Calculated properties

| Crystal | Case | Functional | Remark | Result |
|---|---|---|---|---|
| single O vacancy near where noncrystalline Al2O3 meets the (11-20) face of ZnO | 2.3 Å into the ZnO from interface 1, total charge 0, reaction: the O vacancy + H2 → 2 H on its cations | r2SCAN meta-GGA | one path at one site in one model; more than one step, with one saddle converged; not checked against measurements | forward energy barrier 0.23 eV; reverse energy barrier 1.37 eV |
| O vacancy near the interface of SiO2-on-Si(001) (structure model 3) | 5.7 Å into the amorphous SiO2 from interface 1, total charge 0, reaction: Si-Si + a free H atom → Si• + H-Si, or a bridge of H | RPBE | one path at one site in one model; the start is hardly a minimum; not checked against measurements | forward energy barrier 0.03 eV; reaction energy, ΔE -1.23 eV |
| threefold-coordinated As with a dangling bond, bonded to one As, one Ga and one In, near the interface of Al2O3 on the As-terminated In0.5Ga0.5As(001) surface | 1.3 Å into the In0.5Ga0.5As from interface 1, the upper As-terminated (001) face of In0.5Ga0.5As against Al2O3, total charge 0, reaction: among the atoms of As• + HCl, a step that breaks Al-O and Cl-H and forms As-H, Al-Cl, O-Al, O-Al, Al-O and Al-Cl | RPBE | one path at one site in one model; a more direct path may be much lower; may include a change elsewhere in the stack; the start is hardly a minimum; not checked against measurements | forward energy barrier 0.01 eV |
| Si dangling bond with two Si and one O back bonds near the Si(001)/HfSiO4 interface | 0.7 Å into the Si from interface 1, the upper (001) face of Si against HfSiO4, total charge -1, reaction: Si-H → H in one of that atom's back bonds | HISS | one path at one site in one model; a carrier stays in the bands, so the reacting atoms have another charge; the same calculation in HSE06 missed its lab check | forward energy barrier 2.22 eV |
| regular Si–N bond, near-interface, Si3N4 on Al0.25Ga0.75N polar faces | 1.1 Å into the amorphous Si3N4 from interface 2, the N face, (000-1), of Al0.25Ga0.75N against Si3N4, total charge 0, reaction: Si-N + HF → Si-F + H-N | r2SCAN meta-GGA | one path at one site in one model; the bonds that change differ from those named; may include a change elsewhere in the stack; not checked against measurements | forward energy barrier 3.13 eV; reverse energy barrier 3.48 eV; reaction energy, ΔE -0.35 eV |
| regular Al–O bond, near-interface, SiO2 on Al0.25Ga0.75N polar faces | 0.1 Å into the amorphous SiO2 from interface 1, the metal face, (0001), of Al0.25Ga0.75N against SiO2, total charge 0, reaction: Al-O + H2O → Al-OH + H-O | HSE06 hybrid DFT | one path at one site in one model; may include a change elsewhere in the stack; not checked against measurements | forward energy barrier 2.35 eV; reverse energy barrier 0.16 eV; reaction energy, ΔE 2.19 eV |
| O vacancy near the interface of the (001) face of monoclinic HfO2 on amorphous SiO2 | 0.8 Å into the monoclinic HfO2 from interface 2, total charge +2, reaction: H in the O vacancy + H on a nearby anion → the vacancy + H2 | HSE06 hybrid DFT | one path at one site in one model; not checked against measurements | forward energy barrier 1.24 eV; reverse energy barrier 0.06 eV; reaction energy, ΔE 1.18 eV |
| near-interface V_O, SiO2 on the polar faces of GaN | 1.2 Å into the amorphous SiO2 from interface 1, the Ga face, (0001), of GaN against SiO2, total charge 0, reaction: the O vacancy + H2 → 2 H on its cations | r2SCAN meta-GGA | one path at one site in one model; more than one step, with one saddle converged; not checked against measurements | forward energy barrier 1.60 eV; reverse energy barrier 2.48 eV |
| a Si dangling bond (backed by two O and one Si) near the interface of SiO2 on Si0.75Ge0.25(110) strained to Si | 1.4 Å into the amorphous SiO2 from interface 1, total charge 0, reaction: Si-H + NH3 → Si-NH2 + H2 | r2SCAN meta-GGA | one path at one site in one model; an end point may not be fully relaxed; more than one step, with one saddle converged; not checked against measurements | forward energy barrier 0.86 eV; reverse energy barrier 0.89 eV |
| near-interfacial oxygen vacancy in the Si4O5N2/Si(001) system | 1.9 Å into the amorphous Si4O5N2 from interface 1, total charge 0, reaction: Si-Si + HF → Si-F + H-Si | r2SCAN meta-GGA | one path at one site in one model; not checked against measurements | forward energy barrier 0.61 eV; reverse energy barrier 2.21 eV; reaction energy, ΔE -1.60 eV |
| Si dangling bond back-bonded to three Si atoms near the HfO2/Si(001) interface | 0.7 Å into the Si from interface 2, the lower (001) face of Si against HfO2, total charge 0, reaction: Si-H + HF → Si-F + H2 | HISS | one path at one site in one model; not checked against measurements | forward energy barrier 1.67 eV; reverse energy barrier 2.43 eV; reaction energy, ΔE -0.76 eV |
| a Si dangling bond (backed by three C) near the interface of SiO2 on 4H-SiC(11-20) | 0.8 Å into the 4H-SiC from interface 1, total charge 0, reaction: Si-H + HF → Si-F + H2 | HISS | one path at one site in one model; an end point may not be fully relaxed; not checked against measurements | forward energy barrier 2.24 eV; reverse energy barrier 1.62 eV; reaction energy, ΔE 0.62 eV |